the transition state of the gas-phase protolysis AlH(CH3)2 + CH3C(O)OH → Al(CH3C(O)O)(CH3)2 + H2, singlet path by ωB97X-D3(BJ) -> forming-bond distance r(H–H) 1.02 Å, Mayer bond order of the forming H-H bond 0.45
alpha-MoO3 in Pnma, Br on O's site, on the 4c site with 1 Mo neighbours at a mean 1.67 Å by r2SCAN+rVV10 -> Bader charge of the Br atom in charge state +1 -0.15 e
2H-AlN, Al_N center, net spin moment: 2 μB for charge 0, 1 μB for charge -1 by HSE06 hybrid DFT (remark: from an extrapolated curve; such barriers missed their lab check, and real ones can be far lower) -> classical activation energy for electron capture at charge 0, from the CC diagram 0.31 eV
bare Si0.5Ge0.5(100), with buckled dimers (p(2×2)), surface Si atom (bonded to Si and Ge, and to F and N of the adsorbate; 0.4 Å below the adsorbate-free surface's top heavy atom) beside reacted NF3 (split into FN (on Ge and Si), F (on Si) and F (on Ge)), coverage 0.82 per nm² by r2SCAN ΔSCF on r2SCAN+rVV10 geometries (remark: one random arrangement of the alloy; other products may be lower) -> EB(Si 2p3/2) (adsorbate-free surface E_vac = 0, calibrated to one experimental line) 105.51 eV, ΔEB(Si 2p3/2) relative to the substrate line 1.30 eV, initial-state contribution to the Si 2p3/2 core-level shift relative to the substrate peak 0.59 eV, Si 2p3/2 final-state shift vs. the substrate line 0.71 eV